Compound & Symmetry & Theory & Remark & Highest optical phonon frequency at Γ [cm-1] \\
\hline
CoAg$_{3}$ & P$\bar{6}$m2, No. 187 & MACE-MPA-0 (machine-learned potential) & without LO-TO splitting & 182 \\